La8AgGa2 (C2/m); DFT (r2SCAN); Ag-site Vzz 3.44 ×10²¹ V/m²; η of the EFG at Ag 0.65; Ga-site Vzz -2.11 ×10²¹ V/m²; η of the EFG at Ga 0.64; magnitude of the Ga quadrupole coupling constant 8.74 MHz; max. NQR freq. (Ga) 4.66 MHz
InO₂Sn (R3̄m, rhombohedral); DFT (r2SCAN); In-site Vzz 6.91 ×10²¹ V/m²; η of the EFG at In 0.00; magnitude of the In quadrupole coupling constant 129 MHz; max. NQR freq. (In) 21.5 MHz; Sn-site Vzz 10.1 ×10²¹ V/m²; η of the EFG at Sn 0.00